Relaxed structures from a DFT study of a Si vacancy near the interface of pseudomorphic Si0.5Ge0.5 on Si(001)

They can include metastable forms and reference structures, such as a clean host or a free molecule. Learned potentials proposed many of the starting structures, and made any amorphous part.

A periodic cell (Ge60Si179, charge -1, net moment 1 μB), relaxed in r2SCAN:
239
Lattice="12.174 0 0 0 12.174 0 0 0 33.1968" pbc="T T T"
Ge 7.902 0.576 0.682
Si 11.583 1.796 0.663
Si 3.038 3.001 0.712
Si 6.669 4.245 0.658
Ge 10.337 5.449 0.654
Ge 1.82 6.643 0.691
Si 5.454 7.946 0.672
Ge 9.108 9.143 0.691
Ge 0.619 10.29 0.685
Si 4.259 11.554 0.709
Ge 6.07 6.093 2.04
Ge 0.021 0.002 2.101
Si 3.648 1.19 2.1
Ge 7.247 2.436 2.101
Ge 10.994 3.61 2.09
Si 2.41 4.798 2.097
Ge 9.781 7.298 2.118
Si 1.221 8.474 2.107
Si 4.887 9.746 2.084
Si 8.476 10.944 2.119
Si 1.86 0.6 3.506
Si 5.441 1.779 3.51
Ge 9.125 3.029 3.515
Si 0.624 4.245 3.512
Ge 4.225 5.462 3.489
Ge 7.894 6.716 3.518
Si 11.631 7.866 3.51
Ge 3.05 9.133 3.497
Si 6.676 10.35 3.503
Ge 10.315 11.544 3.502
Ge 1.225 2.417 4.938
Ge 4.862 3.609 4.937
Si 0.025 6.055 4.884
Si 3.647 7.294 4.895
Si 7.285 8.552 4.892
Ge 10.993 9.69 4.902
Si 2.466 10.991 4.898
Si 6.08 12.162 4.896
Ge 9.725 1.202 4.987
Ge 8.497 4.863 4.959
Si 7.85 0.61 6.326
Ge 10.394 5.472 6.345
Ge 1.845 6.656 6.311
Ge 5.473 7.898 6.287
Ge 9.122 9.085 6.32
Ge 0.645 10.412 6.332
Si 4.265 11.589 6.276
Si 11.577 1.81 6.373
Si 3.037 3.05 6.362
Si 6.686 4.213 6.351
Ge 3.661 1.212 7.746
Si 7.267 2.411 7.719
Si 10.996 3.623 7.727
Si 2.468 4.847 7.749
Ge 1.211 8.522 7.74
Ge 4.857 9.774 7.702
Ge 8.555 10.985 7.725
Si 0.014 0.036 7.786
Ge 6.087 6.048 7.752
Si 9.726 7.277 7.758
Ge 9.134 3.015 9.082
Si 7.926 6.694 9.125
Si 10.387 11.55 9.145
Si 1.826 0.622 9.168
Si 5.488 1.866 9.151
Ge 0.635 4.24 9.163
Si 4.251 5.444 9.155
Ge 11.533 7.904 9.184
Ge 3.042 9.157 9.187
Ge 6.705 10.37 9.154
Si 4.842 3.645 10.546
Ge 8.524 4.873 10.521
Ge 6.118 0.067 10.584
Ge 9.749 1.186 10.559
Si 1.275 2.421 10.583
Si 0.045 6.08 10.57
Ge 3.671 7.267 10.588
Ge 7.324 8.501 10.569
Si 10.929 9.757 10.56
Si 2.417 11.007 10.551
Ge 0.6 10.371 11.95
Si 7.946 0.628 12.019
Ge 11.614 1.812 11.984
Si 3.062 3.058 11.976
Ge 6.678 4.229 11.964
Ge 10.379 5.498 11.952
Si 1.833 6.644 11.98
Si 5.502 7.893 11.976
Si 9.136 9.19 11.964
Ge 4.23 11.619 11.973
Si 3.67 1.28 13.383
Si 7.348 2.436 13.392
Ge 10.967 3.666 13.421
Si 2.446 4.859 13.386
Ge 6.076 6.09 13.42
Ge 9.707 7.351 13.372
Ge 1.236 8.492 13.359
Ge 4.903 9.737 13.354
Si 8.575 10.989 13.366
Si 0.002 12.16 13.403
Ge 1.847 0.626 14.765
Ge 5.507 1.864 14.814
Si 9.111 3.079 14.799
Si 0.639 4.289 14.78
Si 4.236 5.469 14.81
Si 7.924 6.682 14.803
Ge 11.554 7.959 14.817
Ge 3.084 9.087 14.815
Ge 6.751 10.392 14.785
Si 10.37 11.568 14.772
Si 6.107 0.019 16.214
Ge 9.738 1.23 16.174
Ge 1.225 2.478 16.207
Si 4.903 3.719 16.225
Si 8.533 4.889 16.189
Ge 0.017 6.087 16.219
Si 3.687 7.262 16.223
Ge 7.341 8.511 16.213
Si 10.955 9.797 16.207
Ge 2.465 10.959 16.228
Si 7.909 0.617 17.59
Si 11.563 1.83 17.601
Si 3.09 3.078 17.574
Si 6.732 4.349 17.611
Si 10.324 5.487 17.599
Si 1.868 6.71 17.594
Si 5.492 7.912 17.604
Si 9.171 9.16 17.605
Si 0.596 10.361 17.59
Si 4.319 11.577 17.603
Si 3.658 1.239 18.921
Si 7.312 2.472 18.922
Si 10.957 3.662 18.943
Si 2.477 4.887 18.947
Si 1.235 8.533 18.938
Si 9.768 7.336 18.979
Si 4.915 9.742 18.966
Si 8.532 10.976 18.966
Si 12.151 12.167 18.965
Si 6.179 6.189 19.052
Si 1.829 0.609 20.279
Si 5.466 1.878 20.27
Si 9.129 3.066 20.302
Si 0.632 4.264 20.285
Si 4.301 5.516 20.31
Si 11.602 7.934 20.321
Si 3.065 9.147 20.286
Si 6.732 10.364 20.36
Si 10.353 11.496 20.363
Si 8.004 6.903 20.5
Si 6.049 0.053 21.61
Si 9.718 1.203 21.64
Si 1.214 2.428 21.639
Si 0.03 6.081 21.646
Si 2.422 10.953 21.639
Si 4.877 3.677 21.656
Si 8.554 4.915 21.668
Si 3.701 7.34 21.657
Si 10.837 9.618 21.772
Si 7.509 8.843 22.026
Si 7.879 0.567 22.976
Si 11.555 1.8 22.989
Si 3.041 3.039 22.994
Si 6.715 4.266 23.002
Si 10.383 5.489 23.033
Si 1.86 6.698 23.002
Si 5.533 7.962 23.029
Si 0.578 10.299 22.956
Si 4.247 11.56 22.99
Si 8.34 10.657 24.005
Si 9.743 7.44 24.171
Si 3.622 1.2 24.346
Si 7.294 2.407 24.343
Si 10.963 3.627 24.347
Si 12.129 12.11 24.315
Si 2.441 4.861 24.355
Si 6.107 6.097 24.361
Si 1.195 8.504 24.354
Si 4.803 9.73 24.379
Si 10.214 11.376 25.493
Si 7.992 6.708 25.627
Si 1.78 0.573 25.688
Si 5.46 1.803 25.696
Si 9.126 3.003 25.692
Si 0.609 4.237 25.707
Si 4.272 5.463 25.705
Si 11.52 7.859 25.656
Si 2.996 9.107 25.722
Si 6.676 10.308 25.655
Si 9.692 1.085 26.944
Si 8.523 4.859 27.026
Si 12.161 6.066 27.049
Si 7.3 8.484 27.022
Si 10.918 9.693 27.001
Si 6.081 12.138 27.031
Si 1.202 2.4 27.053
Si 4.863 3.628 27.061
Si 3.639 7.28 27.063
Si 2.404 10.939 27.063
Si 7.901 0.568 28.391
Si 11.521 1.746 28.351
Si 3.033 3.013 28.415
Si 6.701 4.237 28.404
Si 10.337 5.444 28.407
Si 1.811 6.67 28.417
Si 5.48 7.88 28.399
Si 9.111 9.101 28.398
Si 0.564 10.326 28.388
Si 4.251 11.535 28.4
Si 10.935 3.589 29.737
Si 3.648 1.186 29.77
Si 7.3 2.399 29.762
Si 2.427 4.843 29.775
Si 6.074 6.055 29.77
Si 9.718 7.274 29.765
Si 1.195 8.509 29.76
Si 4.863 9.706 29.756
Si 8.509 10.927 29.768
Si 12.162 12.145 29.764
Si 1.823 0.577 31.135
Si 5.466 1.801 31.136
Si 9.122 3.005 31.128
Si 0.597 4.207 31.111
Si 4.252 5.452 31.145
Si 7.892 6.67 31.135
Si 11.546 7.891 31.12
Si 3.034 9.11 31.122
Si 6.676 10.324 31.128
Si 10.34 11.546 31.126
Si 9.758 1.195 32.501
Si 1.228 2.405 32.507
Si 4.845 3.622 32.515
Si 8.481 4.828 32.481
Si 12.165 6.053 32.451
Si 3.657 7.296 32.494
Si 7.271 8.5 32.493
Si 10.946 9.72 32.478
Si 2.464 10.933 32.503
Si 6.053 12.142 32.494

A periodic cell (Ge60Si179, charge -1, net moment 1 μB), relaxed in r2SCAN:
239
Lattice="12.174 0 0 0 12.174 0 0 0 33.1968" pbc="T T T"
Ge 7.907 0.6 0.689
Si 11.588 1.823 0.673
Si 3.042 3.029 0.726
Si 6.672 4.272 0.669
Ge 10.342 5.478 0.664
Ge 1.83 6.676 0.71
Si 5.461 7.971 0.684
Ge 9.113 9.168 0.699
Ge 0.626 10.316 0.696
Si 4.264 11.578 0.722
Ge 0.024 0.026 2.109
Si 3.65 1.214 2.109
Ge 7.248 2.458 2.106
Ge 10.994 3.634 2.097
Si 2.411 4.823 2.108
Ge 6.071 6.115 2.05
Ge 9.783 7.323 2.127
Si 1.225 8.502 2.121
Si 4.889 9.768 2.095
Si 8.478 10.967 2.125
Si 1.861 0.619 3.513
Si 5.443 1.797 3.516
Ge 9.125 3.047 3.519
Si 0.624 4.263 3.519
Ge 4.227 5.481 3.498
Ge 7.896 6.734 3.525
Si 11.633 7.885 3.517
Ge 3.054 9.153 3.508
Si 6.679 10.367 3.51
Ge 10.317 11.562 3.506
Si 6.078 0.003 4.9
Ge 1.222 2.432 4.942
Ge 4.86 3.624 4.942
Si 0.021 6.07 4.888
Si 3.645 7.309 4.901
Si 7.284 8.567 4.896
Ge 10.991 9.706 4.906
Si 2.464 11.008 4.904
Ge 9.723 1.217 4.989
Ge 8.494 4.877 4.963
Si 7.848 0.62 6.328
Ge 10.391 5.481 6.347
Ge 1.842 6.664 6.312
Ge 5.472 7.907 6.29
Ge 9.12 9.094 6.323
Ge 0.643 10.422 6.334
Si 4.264 11.6 6.279
Si 11.574 1.819 6.374
Si 3.035 3.059 6.364
Si 6.684 4.223 6.353
Ge 3.656 1.219 7.745
Si 7.262 2.418 7.718
Si 10.99 3.63 7.727
Si 2.462 4.853 7.749
Ge 1.203 8.527 7.738
Ge 4.851 9.781 7.702
Ge 8.548 10.991 7.724
Si 0.006 0.042 7.785
Ge 6.082 6.055 7.754
Si 9.719 7.283 7.758
Si 5.484 1.866 9.148
Ge 9.128 3.018 9.081
Si 7.921 6.695 9.125
Si 10.38 11.551 9.142
Si 1.819 0.622 9.163
Ge 0.628 4.241 9.159
Si 4.245 5.446 9.153
Ge 11.527 7.905 9.182
Ge 3.035 9.155 9.181
Ge 6.699 10.37 9.152
Si 4.835 3.643 10.539
Ge 8.517 4.872 10.521
Si 2.404 11 10.54
Ge 6.108 0.064 10.578
Ge 9.738 1.185 10.554
Si 1.266 2.419 10.575
Si 0.036 6.079 10.566
Ge 3.662 7.265 10.583
Ge 7.314 8.499 10.567
Si 10.917 9.755 10.556
Ge 0.587 10.366 11.941
Si 7.936 0.62 12.011
Ge 11.605 1.807 11.974
Si 3.054 3.049 11.963
Ge 6.669 4.221 11.958
Ge 10.373 5.491 11.95
Si 1.823 6.638 11.971
Si 5.492 7.885 11.972
Si 9.126 9.183 11.961
Ge 4.216 11.604 11.956
Ge 1.219 8.484 13.346
Ge 4.888 9.727 13.345
Si 3.649 1.259 13.36
Si 7.335 2.423 13.382
Ge 10.962 3.654 13.415
Si 2.437 4.849 13.37
Ge 6.062 6.078 13.415
Ge 9.694 7.341 13.369
Si 8.56 10.98 13.361
Si 12.161 12.154 13.392
Ge 1.83 0.616 14.751
Ge 5.484 1.83 14.782
Si 9.103 3.061 14.785
Si 0.641 4.271 14.77
Si 4.219 5.451 14.8
Si 7.91 6.663 14.797
Ge 11.544 7.944 14.811
Ge 3.064 9.078 14.8
Ge 6.735 10.378 14.775
Si 10.358 11.557 14.763
Si 6.088 0.003 16.203
Ge 9.726 1.216 16.169
Ge 1.224 2.464 16.205
Si 4.869 3.669 16.186
Si 8.517 4.862 16.175
Ge 0.01 6.064 16.205
Si 3.659 7.25 16.203
Ge 7.318 8.494 16.199
Si 10.945 9.785 16.195
Ge 2.444 10.951 16.211
Si 7.893 0.598 17.577
Si 11.556 1.83 17.587
Si 3.086 3.05 17.587
Si 6.696 4.263 17.551
Si 10.321 5.45 17.576
Si 1.851 6.694 17.59
Si 5.459 7.893 17.578
Si 9.155 9.142 17.58
Si 0.581 10.354 17.581
Si 4.292 11.568 17.586
Si 12.164 0.006 18.946
Si 3.679 1.216 18.949
Si 7.301 2.436 18.93
Si 2.449 4.866 18.947
Si 6.094 6.079 18.935
Si 9.748 7.3 18.928
Si 1.216 8.524 18.93
Si 4.878 9.733 18.939
Si 8.519 10.954 18.943
Si 10.935 3.638 18.955
Si 1.831 0.611 20.288
Si 5.504 1.809 20.323
Si 9.116 3.011 20.324
Si 0.606 4.257 20.29
Si 4.273 5.474 20.305
Si 7.92 6.701 20.296
Si 11.568 7.909 20.295
Si 3.041 9.139 20.291
Si 6.699 10.348 20.311
Si 10.337 11.577 20.311
Si 9.681 1.177 21.721
Si 1.209 2.431 21.652
Si 4.879 3.645 21.662
Si 8.52 4.866 21.652
Si 0.003 6.085 21.654
Si 3.662 7.312 21.652
Si 7.322 8.531 21.671
Si 10.947 9.74 21.657
Si 2.438 10.963 21.656
Si 6.149 12.17 21.71
Si 11.552 1.813 23.004
Si 3.04 3.04 23.008
Si 6.705 4.244 23.021
Si 10.348 5.477 23.009
Si 1.832 6.701 23.007
Si 5.486 7.926 23.015
Si 9.139 9.143 23.025
Si 0.602 10.358 23.006
Si 4.275 11.564 23.003
Si 7.963 0.432 23.185
Si 7.315 2.385 24.349
Si 3.644 1.211 24.363
Si 10.949 3.644 24.364
Si 2.436 4.871 24.363
Si 6.096 6.087 24.363
Si 9.743 7.317 24.362
Si 1.228 8.534 24.361
Si 4.939 9.771 24.379
Si 12.104 12.156 24.377
Si 6.864 10.439 25.59
Si 10.171 11.529 25.598
Si 1.794 0.605 25.703
Si 5.478 1.827 25.718
Si 9.116 3.04 25.721
Si 0.602 4.269 25.718
Si 4.265 5.483 25.718
Si 7.917 6.715 25.724
Si 11.567 7.932 25.721
Si 3.073 9.149 25.702
Si 9.724 1.181 27.036
Si 7.31 8.593 27.016
Si 10.914 9.787 27.025
Si 6.107 12.15 27.032
Si 1.209 2.436 27.07
Si 4.869 3.652 27.074
Si 8.519 4.876 27.073
Si -0.001 6.101 27.076
Si 3.656 7.319 27.066
Si 2.431 10.964 27.062
Si 7.901 0.615 28.419
Si 11.548 1.817 28.41
Si 3.04 3.049 28.43
Si 6.694 4.264 28.436
Si 10.345 5.484 28.435
Si 1.83 6.71 28.431
Si 5.497 7.935 28.397
Si 9.123 9.141 28.417
Si 0.587 10.361 28.399
Si 4.27 11.572 28.406
Si 0.006 0.006 29.78
Si 3.654 1.218 29.78
Si 7.298 2.431 29.794
Si 10.955 3.647 29.783
Si 2.438 4.881 29.789
Si 6.082 6.102 29.776
Si 9.726 7.315 29.784
Si 1.207 8.545 29.776
Si 4.868 9.743 29.767
Si 8.516 10.968 29.784
Si 9.129 3.042 31.148
Si 0.615 4.256 31.143
Si 7.898 6.704 31.147
Si 11.558 7.925 31.134
Si 3.045 9.142 31.137
Si 6.683 10.356 31.139
Si 10.351 11.577 31.137
Si 1.835 0.609 31.153
Si 5.464 1.833 31.157
Si 4.263 5.491 31.155
Si 9.766 1.225 32.511
Si 1.235 2.438 32.522
Si 4.846 3.656 32.527
Si 8.484 4.861 32.495
Si 0.003 6.096 32.476
Si 3.664 7.327 32.509
Si 7.275 8.531 32.504
Si 10.953 9.752 32.49
Si 2.471 10.963 32.517
Si 6.055 12.169 32.507

A periodic cell (Ge60Si179, charge -1, net moment 1 μB), relaxed in r2SCAN:
239
Lattice="12.174 0 0 0 12.174 0 0 0 33.1968" pbc="T T T"
Ge 7.91 0.597 0.689
Si 11.592 1.819 0.672
Si 3.046 3.026 0.727
Si 6.674 4.267 0.67
Ge 10.344 5.473 0.665
Ge 1.834 6.674 0.713
Si 5.466 7.967 0.688
Ge 9.117 9.164 0.7
Ge 0.629 10.312 0.697
Si 4.269 11.574 0.724
Ge 0.026 0.022 2.109
Si 3.653 1.21 2.11
Ge 7.25 2.454 2.107
Ge 10.996 3.63 2.097
Si 2.414 4.819 2.109
Ge 6.075 6.111 2.053
Ge 9.785 7.318 2.128
Si 1.228 8.499 2.123
Si 4.892 9.764 2.096
Si 8.48 10.963 2.125
Si 1.863 0.616 3.514
Si 5.445 1.794 3.517
Ge 9.127 3.044 3.519
Si 0.625 4.26 3.519
Ge 4.229 5.478 3.499
Ge 7.899 6.731 3.526
Si 11.635 7.882 3.517
Ge 3.056 9.151 3.509
Si 6.682 10.365 3.511
Ge 10.318 11.559 3.507
Si 6.079 0 4.901
Ge 1.222 2.43 4.942
Ge 4.861 3.621 4.943
Si 0.022 6.067 4.889
Si 3.646 7.307 4.902
Si 7.285 8.564 4.897
Ge 10.991 9.703 4.906
Si 2.465 11.006 4.906
Ge 9.723 1.214 4.99
Ge 8.496 4.874 4.964
Si 7.849 0.618 6.329
Ge 10.392 5.479 6.348
Ge 1.843 6.663 6.313
Ge 5.473 7.906 6.291
Ge 9.12 9.092 6.323
Ge 0.643 10.42 6.335
Si 4.265 11.599 6.28
Si 11.574 1.818 6.375
Si 3.035 3.058 6.365
Si 6.684 4.221 6.354
Ge 3.655 1.218 7.746
Si 7.261 2.416 7.719
Si 10.989 3.628 7.727
Si 2.461 4.852 7.749
Ge 1.202 8.525 7.738
Ge 4.851 9.779 7.702
Ge 8.548 10.99 7.725
Si 0.006 0.04 7.785
Ge 6.081 6.053 7.754
Si 9.719 7.281 7.759
Si 5.482 1.866 9.148
Ge 9.127 3.018 9.081
Si 7.92 6.695 9.125
Si 10.379 11.551 9.143
Si 1.818 0.622 9.163
Ge 0.627 4.241 9.159
Si 4.244 5.445 9.153
Ge 11.525 7.905 9.182
Ge 3.034 9.154 9.181
Ge 6.698 10.37 9.152
Si 4.833 3.642 10.54
Ge 8.513 4.872 10.521
Si 2.401 11 10.54
Ge 6.105 0.063 10.579
Ge 9.735 1.185 10.554
Si 1.263 2.418 10.575
Si 0.033 6.078 10.565
Ge 3.659 7.265 10.584
Ge 7.312 8.498 10.567
Si 10.914 9.755 10.556
Ge 10.37 5.492 11.95
Ge 0.584 10.366 11.941
Si 7.933 0.621 12.011
Ge 11.601 1.808 11.974
Si 3.05 3.05 11.963
Ge 6.665 4.223 11.959
Si 1.82 6.639 11.971
Si 5.489 7.885 11.972
Si 9.123 9.184 11.961
Ge 4.213 11.605 11.957
Ge 1.215 8.485 13.346
Ge 4.884 9.727 13.345
Si 3.645 1.26 13.36
Si 7.33 2.425 13.382
Ge 10.956 3.655 13.415
Si 2.432 4.849 13.37
Ge 6.056 6.08 13.416
Ge 9.69 7.341 13.369
Si 8.556 10.981 13.361
Si 12.156 12.154 13.391
Ge 1.824 0.617 14.75
Ge 5.479 1.834 14.783
Si 9.098 3.064 14.785
Si 0.634 4.274 14.769
Si 4.212 5.453 14.801
Si 7.905 6.665 14.796
Ge 11.539 7.945 14.811
Ge 3.059 9.079 14.799
Ge 6.731 10.38 14.775
Si 10.353 11.558 14.762
Si 6.081 0.005 16.202
Ge 9.72 1.218 16.167
Ge 1.216 2.465 16.202
Si 4.864 3.673 16.188
Si 8.512 4.865 16.176
Ge 0.004 6.066 16.205
Si 3.648 7.251 16.205
Ge 7.312 8.495 16.199
Si 10.938 9.785 16.195
Ge 2.437 10.951 16.209
Si 7.886 0.6 17.576
Si 11.549 1.831 17.586
Si 3.076 3.053 17.582
Si 6.691 4.27 17.553
Si 10.314 5.455 17.578
Si 1.838 6.699 17.596
Si 5.451 7.893 17.575
Si 9.149 9.143 17.581
Si 0.575 10.355 17.58
Si 4.284 11.569 17.583
Si 12.156 0.006 18.942
Si 3.666 1.219 18.942
Si 7.295 2.439 18.927
Si 2.44 4.868 18.946
Si 6.09 6.086 18.94
Si 9.74 7.303 18.933
Si 1.195 8.529 18.941
Si 4.866 9.731 18.932
Si 8.511 10.956 18.943
Si 10.93 3.641 18.952
Si 1.823 0.612 20.285
Si 5.491 1.815 20.31
Si 9.111 3.017 20.321
Si 0.598 4.262 20.291
Si 4.267 5.474 20.303
Si 7.914 6.713 20.306
Si 11.544 7.925 20.314
Si 3.032 9.137 20.287
Si 6.687 10.336 20.302
Si 10.334 11.571 20.309
Si 1.203 2.433 21.649
Si 3.653 7.309 21.648
Si 2.426 10.961 21.65
Si 9.679 1.176 21.707
Si 4.874 3.645 21.659
Si 8.515 4.87 21.652
Si 12.165 6.091 21.654
Si 7.33 8.545 21.688
Si 10.892 9.745 21.693
Si 6.122 12.165 21.681
Si 11.542 1.825 23.001
Si 3.037 3.039 23.005
Si 6.705 4.233 23.02
Si 10.333 5.505 23.014
Si 1.824 6.701 23.005
Si 5.481 7.917 23.003
Si 0.588 10.352 22.996
Si 4.264 11.557 22.997
Si 7.941 0.413 23.132
Si 9.054 9.292 23.122
Si 7.323 2.362 24.339
Si 9.715 7.37 24.343
Si 3.657 1.212 24.358
Si 10.945 3.662 24.36
Si 2.434 4.871 24.36
Si 6.096 6.081 24.36
Si 1.22 8.534 24.359
Si 4.924 9.756 24.369
Si 12.148 12.172 24.362
Si 6.864 10.406 25.555
Si 1.82 0.609 25.708
Si 5.49 1.818 25.713
Si 9.12 3.033 25.712
Si 0.603 4.266 25.716
Si 4.266 5.477 25.715
Si 7.92 6.709 25.718
Si 11.558 7.922 25.711
Si 3.068 9.141 25.7
Si 10.323 11.556 25.701
Si 7.31 8.581 27.01
Si 6.123 12.13 27.009
Si 9.734 1.203 27.061
Si 1.215 2.437 27.07
Si 4.875 3.645 27.069
Si 8.52 4.868 27.067
Si 12.172 6.097 27.073
Si 3.658 7.312 27.064
Si 10.947 9.752 27.063
Si 2.441 10.959 27.062
Si 7.902 0.604 28.416
Si 11.563 1.824 28.426
Si 3.047 3.044 28.428
Si 6.698 4.258 28.433
Si 10.346 5.477 28.431
Si 1.831 6.705 28.429
Si 5.499 7.928 28.396
Si 9.12 9.134 28.418
Si 0.613 10.353 28.42
Si 4.287 11.564 28.398
Si 0.014 0.003 29.786
Si 3.662 1.21 29.775
Si 7.3 2.424 29.79
Si 10.961 3.651 29.792
Si 2.443 4.876 29.788
Si 6.085 6.096 29.774
Si 9.728 7.308 29.783
Si 1.222 8.534 29.788
Si 4.874 9.738 29.766
Si 8.521 10.962 29.785
Si 9.131 3.036 31.147
Si 0.623 4.256 31.148
Si 7.9 6.698 31.148
Si 11.56 7.92 31.135
Si 3.057 9.136 31.144
Si 6.687 10.351 31.14
Si 10.356 11.573 31.139
Si 1.844 0.605 31.154
Si 5.468 1.828 31.156
Si 4.267 5.486 31.155
Si 9.769 1.221 32.511
Si 1.241 2.433 32.522
Si 4.849 3.651 32.526
Si 8.486 4.855 32.495
Si 0.007 6.093 32.48
Si 3.672 7.321 32.514
Si 7.279 8.525 32.505
Si 10.957 9.747 32.491
Si 2.476 10.958 32.519
Si 6.058 12.165 32.507
